First-principles data

PBEsol predicts that Au substituting for Sc in wolframite-type ScTaO4 (P2/c) (1 in 4) has a substitution energy E_sub of 10.85 eV.
r²SCAN+SOC predicts that Au-site Ga (Ga_Au) in hexagonal PdAuO2 (P6_3/mmc) (1 in 8) has a substitution energy E_sub of -1.11 eV.
vdW-DF-cx gives Y-site Ta (Ta_Y) in tetragonal Y2IrPt3Al4 (P-4m2) (1 in 8) (remark: doubtful: it includes the strain energy of another functional's geometry) a substitution energy E_sub of 3.27 eV.
r²SCAN+D3(BJ)-ATM predicts that S-site Cl (Cl_S) (4-fold site) in triclinic Sc3S4 (P-1) (1 in 16) has a substitution energy E_sub of 0.28 eV.
HSE06 gives Ga-site Cd (Cd_Ga) (site 1 of 2) in monoclinic In3Ga2Al3As8 (Cm) (1 in 6) a substitution energy E_sub of 1.32 eV.
WC predicts that Si-site Ga (Ga_Si) in wurtzite-stannite Cu2ZnSiS4 (1 in 4) (remark: doubtful: it includes the strain energy of another functional's geometry) has a substitution energy E_sub of 0.33 eV.
PBEsol predicts that Nb-site As (As_Nb) in tetragonal LaNbO4 (I4_1/a) (1 in 10) has a substitution energy E_sub of 4.64 eV.
rVV10 predicts that Ta substituting for Ti in TiMoSTe3 (P3m1) (1 in 4) has a substitution energy E_sub of 0.97 eV.
PBEsol predicts that Sb-site Bi (Bi_Sb) in orthorhombic MgCuSb (Cmc2_1) (1 in 8) has a substitution energy E_sub of 0.54 eV.
r²SCAN+D3(BJ) predicts that Li-site In (In_Li) in ferroelectric LiNbO3 (R3c) (1 in 8) (remark: doubtful: it includes the strain energy of another functional's geometry) has a substitution energy E_sub of 4.37 eV.
r²SCAN gives Au-site Zn (Zn_Au) (next to 3 Au and 4 In) in trigonal Au3In4Bi3 (P3m1) (1 in 9) a substitution energy E_sub of 0.22 eV.
vdW-DF3-opt2 gives Ge-site Cd (Cd_Ge) in tetragonal Hf2Ge (I4/mcm) (1 in 8) (remark: doubtful: it includes the strain energy of another functional's geometry) a substitution energy E_sub of 2.67 eV.
PET-OMAD-S (machine-learned potential) gives Hg substituting for Ga in CuGaSn2O6 (R3) (1 in 4) a substitution energy E_sub of 3.40 eV.
LDA gives La-site Lu (Lu_La) in hexagonal LaCo2 (P6/mmm) (1 in 8) a substitution energy E_sub of -0.35 eV.
PBEsol predicts that In-site Ga (Ga_In) in tetragonal Ag2InBSe4 (I-4) (1 in 4) has a substitution energy E_sub of -0.16 eV.
rev-vdW-DF2 gives La substituting for Ta in 2H-TaS2 (P63/mmc) (1 in 8) (remark: doubtful: it includes the strain energy of another functional's geometry) a substitution energy E_sub of 1.63 eV.
PBEsol predicts that Re substituting for Cu in SrCuO2 (Cmcm) (1 in 8) has a substitution energy E_sub of 0.79 eV.
MACE-MPA-0 (machine-learned potential) gives Mo substituting for V (8-fold site) in V3Ru5 (Pbam) (1 in 12) a substitution energy E_sub of 1.04 eV.
r²SCAN gives As-site P (P_As) (next to 6 Cr and 3 Ti) in hexagonal TiCrAs (P-62m) (1 in 9) a substitution energy E_sub of -1.48 eV.
r²SCAN+rVV10 predicts that N-site O (O_N) (next to 3 V and 3 W) in hexagonal CrV2WN4 (P-6m2) (1 in 16) has a substitution energy E_sub of -0.18 eV.
BLYP gives Ag substituting for Pd in Pd3AuSn2Sb6 (R-3) (1 in 6) (remark: doubtful: it includes the strain energy of another functional's geometry) a substitution energy E_sub of 1.20 eV.
PBEsol gives Si-site Al (Al_Si) in tetragonal Hg2SiTe4 (I-4) (1 in 5) a substitution energy E_sub of -0.40 eV.
r²SCAN+rVV10 predicts that S-site N (N_S) (site 2 of 3) in trigonal Ga8Te5S3 (P3m1) (1 in 9) has a substitution energy E_sub of 2.93 eV.
HSE06 predicts that Si-site Co (Co_Si) in modified spinel Zn2SiO4 (1 in 4) (remark: doubtful: it includes the strain energy of another functional's geometry) has a substitution energy E_sub of 6.34 eV.